Simulation summary

| formula | symmetry | case | method | result |
|---|---|---|---|---|
| K4Ba3Bi7O21 | R-3m | - | r2SCAN+rVV10 | volume per atom 15 Å^3/atom |
| CaPb4Se5 | I4/mmm | temperature: 300 | Boltzmann equation in r2SCAN+rVV10 | average lattice thermal conductivity at 300 K from the Boltzmann transport equation with r2SCAN 1.55 W/(m·K); minimum principal component of κph(300 K) from the BTE at the r²SCAN level 1.12 W/(m·K); lattice thermal conductivity anisotropy ratio κ_max/κ_min at 300 K (BTE, r2SCAN) 1.58; mean relative phonon linewidth at 300 K (BTE, r2SCAN) 6.24 %; r2SCAN BTE coherent share of κ_lat at 300 K 13.32 % |
| Cs6Rb3AuO | Ama2 | - | r²SCAN | volume per atom 75 Å^3/atom |
| FeAlBP3O12 | P-3 | - | PBE0 | ΔEf -2.4 eV per atom |